DFT results

Formula  Space group  System  Functional  Remark  Result  experimental value
TaCo2Al5  I4/mmm  under an applied pressure of 1.5 GPa  PBEsol  -  theoretical E_gap 0.00 eV  -
Y4SnAsS2  P2/m  -  HSE03  -  density of electronic states g(E) within roughly 0.2 eV on either side of the Fermi level 0.291 states/eV per atom  -
CdZrN2  I41/amd  -  PET-OMat-S (machine-learned potential)  without LO-TO splitting  highest Γ-point phonon frequency 497 1/cm  -
Al4B3As7  Imm2  -  PET-OMat-S (machine-learned potential)  -  arithmetic mean of the Voigt and Reuss shear moduli 56.58 GPa; Hill-averaged Young's modulus 139.2 GPa; ν_VRH 0.230; Vickers hardness predicted by an empirical model 8.543 GPa; longitudinal sound speed in the polycrystalline material 6.258 km/s; transverse acoustic velocity vT in polycrystalline form 3.705 km/s  -
Mg2PdAl  P4/mmm  -  PBEsol  -  density of electronic states g(E) within roughly 0.2 eV on either side of the Fermi level 0.346 states/eV per atom; avg. Fermi velocity vF 9.116 10⁵ m/s  -
LuScS2  P-3m1  -  PET-OMat-S (machine-learned potential)  -  arithmetic mean of the Voigt and Reuss shear moduli 52.45 GPa; Hill-averaged Young's modulus 133.9 GPa; single-crystal elastic constant C11 150.8 GPa; single-crystal elastic constant C12 63.80 GPa; single-crystal elastic constant C13 79.44 GPa; single-crystal elastic constant C33 151.8 GPa  -
Ba2AlBi5  I4mm  -  PBEsol  -  min. optical phonon freq. at Γ (imag. as negative) 25.39 1/cm  -
Ga3Al3P4As2  P3m1  -  r2SCAN  -  electron band mass 0.36 m_e  -
HfPdAg  I4mm  -  rMS-RPBEl  -  formation energy per atom -0.53 eV per atom  -
CaPdSn6  P4/mmm  -  WC  -  volume per atom 27.2 A^3/atom  -
Zr5Bi  Cmmm  -  PBEsol  -  bulk elastic modulus 99 GPa  -
HfO2  Pmn21  -  r2SCAN  doubtful  mh* (harmonic average over directions) 3.193 m_e  -
hexagonal Ge2Sb2Te5  P-3m1  +4.5% shear strain between [1-100] and [0001]  BEEF-vdW  -  total energy per atom referenced to zero strain 2.003 meV/atom; tangential stress 0.296 GPa  -
ZnS  P3m1  (10-10) in-plane biaxial strain of +1%  PBEsol  -  electron band mass 0.17 m_e  unstrained ZnS (hexagonal (C6v)): electron mass 0.28 m_e (single crystal)
C20H10N4O2  P-1  under an applied pressure of 2 GPa  r²SCAN+rVV10  -  mh* (harmonic average over directions) 2.546 m_e  -
Cs4Ag2PAs  Amm2  (100) in-plane biaxial strain of +0.8%  PET-MAD-S 1.6 (machine-learned potential)  -  total energy per atom referenced to zero strain 0.489 meV/atom; mean in-plane stress (negative in compression) 0.262 GPa  -